First-principles data

formula	symmetry	case	theory	E_form [eV atom⁻¹]
rhombohedral Ca3MoO6	#148	-	DFT-HSE06	-2.7
orthorhombic In12V3TcO28	#44	-	DFT-r2SCAN	-1.9
stannite-type Cu2HgSnSe4	-	-	DFT-HSE06	-0.4
tetragonal LaAuBi2	#129	-	r2SCAN+rVV10	-0.7
orthorhombic Y4BSe3	#65	-	DFT-r2SCAN	-1.7
Lu8FeGe3O20	P1	-	DFT-r2SCAN	-3.1
ScMnGe	P-62m	-	DFT-r2SCAN	-0.7
cubic Zr8BN7	#225	ISPIN = 1	DFT-r2SCAN	-1.8